Computed values

| Formula | Symmetry | Case | Method | Remark | Result |
|---|---|---|---|---|---|
| CrB-type NbB | Cmcm | - | optB88-vdW | - | density of states within about 0.2 eV of the Fermi energy 0.250 states/eV per atom; ⟨vF⟩ 5.581 10⁵ m/s |
| Fe-Ga compound Fe2Ga3 | P-3m1, trigonal | (0001)-oriented surface, thickness t = 4.9 Å | r²SCAN | - | E_vac − EF 4.77 eV |
| Y3ScIn4 | P4/mmm | neutral Y vacancy (14-fold site), 32-atom cell | r²SCAN | - | density of states within about 0.4 eV of the Fermi energy 0.604 states/eV per atom |
| La-Ag-Zn compound LaAg4Zn | F-43m, cubic | Zr-on-La substitution (ZrLa), 1 of 4 replaced | MACE-MPA-0 (machine-learned potential) | - | energy of substitution 1.61 eV |
| zirconium titanium sulfide Zr2TiS6 | P-3m1, trigonal | neutral antisite Zr on the Ti sublattice (ZrTi), 36-atom host supercell, chemical potentials taken from the elemental phases | GGA-PBEsol | doubtful: it includes the strain energy of another functional's geometry | defect formation energy -1.02 eV |
| zirconium tin sulfide ZrSn3S8 | P3m1, trigonal | P-on-S substitution (PS) (site 4 of 8), 1 of 24 replaced | rVV10 | - | total spin magnetic moment of the cell 1 μB; maximum local spin moment 0.394 μB |
| In4SbTe3 (100) surface | I4/mmm, tetragonal | thickness t = 9.2 Å | r²SCAN | doubtful | density of states within about 0.2 eV of the Fermi energy 0.364 states/eV per atom |
| magnesium lanthanum phosphide MgLa2P2 | P4/mbm, tetragonal | (101)-oriented surface, thickness t = 10.6 Å | HSE12s | doubtful: it includes the strain energy of another functional's geometry | surface energy per unit area 1.46 J/m² |
| vanadium ruthenium silicide VRu3Si2 | P4/mmm, tetragonal | (110)-oriented surface, thickness t = 4.1 Å | r²SCAN | - | magnetization M 0.05 Bohr magnetons per atom |
| ZrSHBr | R3m, rhombohedral | - | r²SCAN+D3(BJ) | - | formation energy per atom -1.51 eV atom⁻¹ |
| potassium indium oxide KInO2 | R-3m, rhombohedral | Al-on-In substitution (AlIn), 1 of 7 replaced | DD-RSH-CAM | - | calculated maximum gap around the Fermi energy 5.370 eV; calculated energy of the lowest unoccupied state relative to the highest occupied state 5.370 eV |
| erbium iron silicide ErFe2Si2 | I4/mmm, tetragonal | - | HISS | - | calculated E_gap 0.00 eV |